gas-phase dissociation AuMe3 → AuMe2 + CH3
functional: CCSD(T)//ωB97X-D3(BJ)
remark: not checked against measurements
bond dissociation energy at 0 K: 1.78 eV

bare α-Al2O3(0001) slab, ordered monolayer of the amine C8H19N (R-NH2 → RNH2*, R = octyl), coverage 5.11 molecules nm⁻², 1 per surface cell
functional: BEEF-vdW on rev-vdW-DF2 geometries
remark: this kind of calculation missed its lab check; such changes were mostly too negative
coating-induced vacuum level shift without band bending: -3.76 eV

Cu(111) with no preadsorbed species, band of the in-plane vibration of H bonded to three Cu (2 modes per cell) at the reacting site after the step EtSH → SEt* + H* (EtSH dissociates at a bond to H), cell area 0.9 nm²
functional: r2SCAN+rVV10
remark: not checked against measurements; the product may have lower forms
IR band intensity per simulation cell (electric field along the surface normal): 0.0 km/mol

H interstitial in amorphous In-Ga-Zn-O (In:Ga:Zn = 2:2:1)
functional: r2SCAN meta-GGA
remark: a learned potential made the glass; not checked against measurements
σ_sites of the minimum single-hop proton hopping barrier to another O, q = +1: 0.21 eV

beta-Ga2O3, Mn diffusing interstitially, path: the lowest for long-range travel along one line, charge +3
functional: HSE06 hybrid DFT
remark: a rival form or path lies close; not checked against measurements
migration volume ΔV_m = ∂E_m/∂P: -1.4 Å³

perovskite SrTiO3:Zr (1 Zr_Ti per 4 f.u.), fully strained epitaxial (001) film on LaNiO3, P4 phase
functional: DFT (PBEsol)
remark: not checked against measurements; for one orientation of the dopants
theoretical electronic band gap: 2.29 eV

Si-terminated NiSi2(111) with one Ni atom 0.7 Å below the surface replaced by Mo
functional: RPBE on rescaled rev-vdW-DF2 geometries
remark: the same calculation in rev-vdW-DF2 missed its lab check on pure metals
E_f(Mo_Ni) vs. solid Mo and FM bulk Ni: 1.49 eV
solute segregation energy (zero at the corresponding site 3.8 Å deep, negative where this site is more stable): -0.30 eV

orthorhombic ZrSi2 (space group Cmcm, No. 63), exactly stoichiometric
functional: r2SCAN + transition-state theory with r2SCAN vibrations
remark: this method missed its lab check on diffusion in compounds; a lower path may exist
E_a of the net-transport (non-tracer) diffusivity of Zr along a at 300 °C: 4.74 eV
lg D of Zr parallel to a at 100 °C, mass-transport diffusivity rather than tracer diffusivity, D in cm² s⁻¹: -63.5
lg D of Zr parallel to a at 300 °C, mass-transport diffusivity rather than tracer diffusivity, D in cm² s⁻¹: -41.2
lg D of Zr parallel to a at 400 °C, mass-transport diffusivity rather than tracer diffusivity, D in cm² s⁻¹: -35.0
D_0 of Zr along the a axis for net transport (not tracer diffusion): 3 cm²/s
a-axis diffusion activation volume of Zr for net transport, not tracer diffusion: 1.51 atomic volumes

solution-phase equilibrium [VO2(H3PO4)(H2O)3]⁺ ⇄ [VO2(H2PO4)(H2O)3] + H⁺ (solvent: water), ligand, in any protonation state: phosphate
functional: r2SCAN-D4/SMD//B3LYP-D4 with no outer waters and a literature proton hydration energy
remark: the same calculation in ωB97M-V/SMD missed its lab check; the method's mean absolute error on like measurements is 4.0 log units
negative base-10 logarithm of the acid dissociation constant at 25 °C: -4.7

H-covered diamond(111), reaction CH3(g) + H* → CH4(g) (abstraction by a radical) at a surface C atom, 0.88 nm² cell
functional: r2SCAN+rVV10
ΔE_ZPE of the intrinsic activation barrier (adsorbed state → TS): -0.08 eV
ZPE correction to the transition state energy, referenced to the separated reactants: -0.04 eV
ΔZPE_ads before reaction: 0.04 eV
zero-point vibrational contribution to the energy of reaction, from isolated reactants to isolated products: 0.06 eV

bare Ge(100) in the p(2×2) buckled-dimer reconstruction, reaction SiCl4 → SiCl3* + Cl*, 1.28 nm² supercell
functional: optB88-vdW//r2SCAN+rVV10
remark: not checked against measurements
reaction energy from the separated reactants to the adsorbed products: -1.57 eV

wurtzite AlN alloyed with Ga and Lu at 4.17% and 4.17% of the cation sites, respectively, zero pressure, one Al44Ga2Lu2N48 SQS
functional: DFT-LDA
remark: the same calculation in r2SCAN+rVV10 missed its lab check
ε∞ (E ⊥ c): 4.63
optical dielectric constant along the c-axis: 4.84

protolytic elimination of HN(CH3)2 from SiH3N(CH3)2 + HCOOH to form SiH3OCHO in the gas phase
functional: ωB97X-D3(BJ)
molar activation entropy from infinitely separated reactants along the singlet reaction path at 1 bar and 298 K: -179.2 J/(mol K)
zero-point vibrational energy contribution to the enthalpy of activation from separated reactants along the singlet path: -1.2 kJ/mol

Σ29 (730)[001] symmetric tilt grain boundary in bcc Nb
functional: DFT (PBEsol)
remark: not checked against measurements; may depend on the cell's size
work of separation of the interface: 3.76 J/m^2

*RuF2 + *H → *RuF + *HF on Ru(0001)
functional: optB88-vdW//rev-vdW-DF2
remark: the same calculation in rev-vdW-DF2 missed its lab check; a lower path, on which other bonds change too, may exist
activation barrier with respect to the separately adsorbed reactants: 1.15 eV

gaseous GeCl3(NHtBu), name: (tert-butylamino)trichlorogermane
functional: ωB97X-D3(BJ)
zero point energy (ZPE): 3.922 eV

orthorhombic NaBa2O (space group Cmme, No. 67), r2SCAN-optimized geometry with lattice parameters a < c < b
functional: r2SCAN + SOC + Boltzmann transport with a constant mean free path
remark: the same calculation in r2SCAN missed its lab check; without dispersion, so weakly bound layers or chains may lie too far apart
ordinary low-field Hall coefficient R_H for B ∥ a at 295 K (negative for electrons): 6.03 ×10⁻¹⁰ m³/C
weak-field ordinary Hall coefficient at 295 K with the magnetic field along the b axis: -5.90 ×10⁻¹⁰ m³/C
R_H (ordinary, B → 0, B ∥ c, T = 295 K, negative if electron-like): -5.05 ×10⁻¹⁰ m³/C
orientation-averaged normal Hall coefficient at 295 K (low field, negative for n-type conduction): -1.64 ×10⁻¹⁰ m³/C

the reaction C2H6* → C2H5* + H* on Ni-terminated δ-Ni2Si(100) (axes b < a < c)
functional: rev-vdW-DF2
C-H separation at the saddle point for the dissociating bond: 1.70 angstrom
magnitude of the imaginary vibrational wavenumber at the saddle point, slab kept rigid: 791 cm⁻¹
Bader charge on the adsorbate in the transition state (net): -0.14 e
zero-point energy contribution to the forward activation barrier: -0.15 eV

the gas-phase reaction Ru(dmp)2 → Ru(dmp) + dmp, dmp: 3-dimethylaminopropyl
functional: r2SCAN-D4//PBE0-D3(BJ)
remark: not checked against measurements; a ground state's spin is unsure
reaction enthalpy for bond cleavage at 298 K: 375.0 kJ/mol

gas-phase dissociative ionization e⁻ + HfCl3(dmp) → HfCl2(dmp)⁺ + Cl + 2 e⁻, dmp: 3-dimethylaminopropyl
functional: ωB97M-V//ωB97X-D3(BJ)
remark: not checked against measurements
reaction threshold energy from thermochemistry at 0 K: 10.58 eV

low-cristobalite SiO2(101) (single-silanol coverage: 4.9 nm⁻²), band of the O-H stretch of hydrogen-bonded OH bonded to Si (the lower in wavenumber of 2 such; one mode per cell) at the reacting site after the step O-H* + SiMe2(NMe2)2 → O-SiMe2(NMe2)* + HNMe2, cell area 1.6 nm²
functional: rev-vdW-DF2
remark: such values missed their lab check in r2SCAN+rVV10; the product may have lower forms
wave number (harmonic): 2285 cm⁻¹

adsorbed C2H4 on Si–Ti-terminated C54-TiSi2(131) (lattice constants ordered a < b < c)
functional: detailed balance with unit sticking on r2SCAN+rVV10//rev-vdW-DF2
remark: the same calculation in rev-vdW-DF2 missed its lab check on binding energies
lg(k_des/s⁻¹) at T = 200 °C: 1.8
lg(k_des/s⁻¹) at T = 300 °C: 4.5
lg(k_des/s⁻¹) at T = 400 °C: 6.4

(110) surface of molybdenum with a 2×1 superstructure of oxygen in threefold hollows at half-monolayer coverage, C atom (bonded to H, 2 C and Mg; C-C 1.39 to 1.44 Å, C-Mg 2.40 Å) of intact adsorbed MgCp2, surface concentration Γ = 0.89 nm⁻²
functional: r2SCAN+rVV10
remark: partly dissociated, with a bond stretched by over 18%
r(C-H): 1.08 angstrom
height relative to the topmost heavy atom of the surface before adsorption: 2.7 angstrom

reaction Al(N(CH3)2)2(Cp)* → Al(N(CH3)2)(Cp)* + N(CH3)2* on Al-terminated Al3Ta(110)
functional: harmonic transition-state theory on r2SCAN+rVV10//rev-vdW-DF2
remark: the same calculation in rev-vdW-DF2 missed its lab check on barriers
log10 k_fwd (s⁻¹) at 200 °C: 6.6
log10 k_fwd (s⁻¹) at 300 °C: 7.8
log10 k_fwd (s⁻¹) at 400 °C: 8.6
log10 of the reverse rate constant in s⁻¹ at 300 °C, per site at unit coverages: 6.4
log10 of the reactive sticking coefficient at 300 °C: 0.0